Simulation summary

Compound  Space group  System  Theory  Remark  Result
Sn3S2Se4  P3m1  -1% uniaxial strain along [0001]  HSE06+D3(BJ)  -  V/N 23.5 Å^3/atom
ordered Ga0.75Al0.25Sb0.25As0.75  P3m1  -  SevenNet-l3i5 (machine-learned potential)  without LO-TO splitting  highest-frequency Γ mode without LO–TO splitting 310 1/cm
ordered Ba1.5Sr0.5Ag2Se3  Cm  -1% biaxial strain in the (100) plane  hybrid DFT (HSE06)  without LO-TO splitting  highest-frequency Γ mode without LO–TO splitting 175 1/cm
TaTiSi  I4/mmm  -  hybrid DFT (HSE06)  -  D(E) averaged from about 0.2 eV below to about 0.2 eV above EF 0.410 states/eV per atom; Hill shear modulus 97.03 GPa; polycrystalline Young's modulus (Hill) 248.7 GPa; C11 259.6 GPa; C12 169.1 GPa; C13 118.6 GPa
NbW  Fd-3m  -  PET-OMat-S (machine-learned potential)  -  V/N 17.1 Å^3/atom
Zn2RuY2  I4/mmm  -  PET-OMat-S (machine-learned potential)  -  ΔEf -0.31 eV/atom
Mg2Cd4ZnS7  R3m  on the lattice of Mg2Cd4ZnSe7  HSE12s  -  computed bandgap 2.23 eV
LuNaO2  P63/mmc  -  SCAN  -  computed direct gap Eg,dir 4.090 eV
Pd7Fe  Fm-3m  -  MACE-MPA-0 (machine-learned potential)  -  Hill shear modulus 64.70 GPa; polycrystalline Young's modulus (Hill) 171.1 GPa; C11 206.7 GPa; C12 136.9 GPa; C44 97.69 GPa; VRH Poisson's ratio 0.322
AuAgY2Te  P-6m2  -  MACE-MPA-0 (machine-learned potential)  -  V/N 27.0 Å^3/atom
W2BaS6  C2/m  -  hybrid DFT (HSE06)  -  lowest zone-center optical phonon frequency (negative if imaginary) 25.65 1/cm
MgAg2GeS4  I-4  -  DD-RSH-CAM  -  computed direct gap Eg,dir 2.882 eV
In5As2Sb3  Imm2  -3% biaxial strain in the (001) plane  DFT (r2SCAN)  -  energy difference ΔE with respect to the unstrained lattice 13.15 meV atom⁻¹; average in-plane stress (tensile positive) -2.242 GPa
HfPd2Ag  I4/mmm  on the lattice of HfPd2Cu  hybrid DFT (HSE06)  -  D(E) averaged from about 0.2 eV below to about 0.2 eV above EF 0.278 states/eV per atom; average vF 7.074 10⁵ m/s
Ge5Si  I-4m2  -0.8% biaxial strain in the (001) plane  DFT (r2SCAN)  -  V/N 22.0 Å^3/atom
Rh2TaHf  P-1  -  DFT (PBEsol)  -  ΔEf -0.61 eV/atom